## C6H8BrN (space group #62)
r²SCAN+rVV10 results
electron occupation of the 2p subshell per carbon atom: 2.8
band center ε_2p − E_VBM of occupied C states: -5.03 eV
electron occupation of the 1s subshell per hydrogen atom: 0.7
band center ε_1s − E_VBM of occupied H states: -5.70 eV
electron occupation of the 2p subshell per nitrogen atom: 3.3
band center ε_2p − E_VBM of occupied N states: -6.69 eV

## C22H24CuN4O4 (space group #2)
r²SCAN+rVV10 results
electron occupation of the 2p subshell per carbon atom: 2.7
band center ε_2p − E_VBM of occupied C states: -5.23 eV
electron occupation of the 2p subshell per oxygen atom: 4.7
band center ε_2p − E_VBM of occupied O states: -3.70 eV